Calculated properties

the gas-phase protolysis SiHCl3 + CH3SH → SiHCl2SCH3 + HCl by transition-state theory with Eckart tunneling on r²SCAN-D4//ωB97X-D3(BJ) (remark: the same calculation in ωB97M-V missed its lab check on rates) -> common logarithm of the high-pressure limiting rate coefficient in cm³ molecule⁻¹ s⁻¹ at 100 °C -27.9, common logarithm of the high-pressure limiting rate coefficient in cm³ molecule⁻¹ s⁻¹ at 200 °C -25.0, common logarithm of the high-pressure limiting rate coefficient in cm³ molecule⁻¹ s⁻¹ at 300 °C -23.1, common logarithm of the high-pressure limiting rate coefficient in cm³ molecule⁻¹ s⁻¹ at 400 °C -21.8
free-standing (-111) slab of monoclinic (P21/c) ZrO2 with 6 cation layers, bare, doped with 1 La for Zr and 1 F for O per 44 Å² cell, dopants in the middle layers by PBEsol on r²SCAN+rVV10 geometries (remark: not checked against measurements) -> lanthanum dissolution energy (hexagonal La2O3 + HF in, monoclinic ZrO2 + H2O out) 0.039 eV per La, abs. change in face-to-face E_vac offset (doped vs. undoped) 0.34 eV
CF3C(O)2CHC(CF3)O on Ir(100) by RPBE//rev-vdW-DF2 (remark: the same calculation in rev-vdW-DF2 missed its lab check) -> ΔE_f [H2O(g)/CH4(g)/HF(g)/H2(g) reference] 12.64 eV
clean Pt(111) surface, C atom (in C2H6In; bonded to 3 H and In; one of 2 alike) of the adsorbed product of the step InMe3 → InMe2* + Me*, adsorbed at an areal density of 0.94/nm² by PBEsol ΔSCF on r²SCAN+rVV10 geometries (remark: not checked against measurements; the program warned about the relaxation's electronic state; the product may have lower forms) -> ΔBE(C 1s) vs. C bonded to 3 H and In in InMe3(g) (adsorbate-free surface work function added) -1.05 eV
bare Re(0001) surface, ordered monolayer of the amine C6H7N (R-NH2 → RNH2*, R = phenyl) by optB88-vdW on rev-vdW-DF2 geometries (remark: not checked against measurements; a small difference, which magnifies errors; at one density or more, not every molecule is bonded to the surface; at one density or more, a ring has leant over, and binds through its carbons) -> differential reaction energy per molecule from 3.81 to 4.36 molecules/nm² (negative = favorable) -0.9 eV
amorphous oxide of In and Zn in the atomic ratio 1:2, O atom (neighbours Zn at 2.07 Å (which has 3 O), Zn at 2.07 Å (4 O), Zn at 2.11 Å (5 O), Zn at 2.13 Å (5 O), Zn at 2.32 Å (5 O); 2.67 Å from the defect) at an O vacancy (charge 0; the missing O was bonded to 4 Zn; nearest metals Zn at 1.4 Å, Zn at 1.6 Å, Zn at 1.7 Å, Zn at 2.3 Å and Zn at 3.1 Å) by r²SCAN (remark: not checked against measurements; a learned potential made the glass; with the core hole its sign may differ) -> initial-state O 1s core-level binding energy shift relative to the O average in the defect-free film 0.17 eV, initial-state ΔBE(O 1s) vs. the same atom without the defect 0.19 eV
a-SiO2 with 4.1 surface OH sites per nm², etch step (*O)3SiF + CF2(g) → (*O)2SiF-CF2-*O (CF2 inserting into the Si-O back bond), reacting Si (initial bonds F 1.58, O 1.60, O 1.61, O 1.63 Å, 1.60 Å bond broken), 1.45 nm² cell area by HSE06-D3(BJ)//r²SCAN+rVV10 with a CCSD(T) cluster correction (remark: not checked against measurements; one patch of a glass that a learned potential made; one site of one small amorphous model; the reference surface relaxed to a lower form; the surface is metastable, as it has a lower form) -> E_ads = E(surface + reactant) − E(surface) − E(reactant) -0.12 eV, E(product) − E(separated reactants) -0.11 eV
gaseous WO2, name: tungsten dioxide by G0W0@ωB97X-D3(BJ)//ωB97X-D3(BJ) (remark: not checked against measurements; spin-contaminated) -> binding energy of the occupied level numbered 7 from the HOMO, degenerate sets counted once 28.7 eV
chlorinated monoclinic HfO2(-111) with 2.3 terminal and 6.9 bridging Cl per nm², one impact of a neutral 50 eV Ar atom, incident at 0° to the surface normal, trajectory 0.48 Å from Cl (height 1.1 Å above the top) and 1.72 Å from Hf (depth 0.6 Å below the top), 0 K slab, snapshot at peak projectile force by r²SCAN+rVV10 on r²SCAN geometries (remark: not checked against measurements; one trajectory, not a mean) -> E_pot relative to the resting slab plus the isolated projectile 21.88 eV
the reaction SiCl3* → SiCl2* + Cl* on Mo/Si-terminated tetragonal MoSi2(110) by rev-vdW-DF2 (remark: not checked against measurements) -> reaction energy relative to isolated adsorbed species, without coadsorbate interactions -0.19 eV
single Co atom adsorbed on a pseudomorphic Ni bilayer on Cu(111) by transition-state theory on r²SCAN+rVV10 with PBEsol's prefactor (remark: not checked against measurements; the added element's arrangement is assumed; only a scale, as the barrier is under 3 kT) -> jump rate per path along the easiest diffusion direction at 25 °C 1.7e+11 s⁻¹, jump rate per path along the easiest diffusion direction at 100 °C 3.1e+11 s⁻¹, jump rate per path along the easiest diffusion direction at 250 °C 6.1e+11 s⁻¹, jump rate per path along the easiest diffusion direction at 400 °C 8.9e+11 s⁻¹
triclinic ordered GeSe0.25S0.75 (P-1, No. 2), Ag_i defect, ordered alloy, chemical potentials referenced to the elemental phases by HSE (remark: a lower state may be missing; not checked against measurements) -> defect formation energy at mid-gap 1.22 eV, ground-state defect charge for E_F − E_V = E_g/2 1 e, charge-state +1 formation energy (E_F at the VB maximum) 0.40 eV, charge-state -1 formation energy (E_F at the VB maximum) 2.75 eV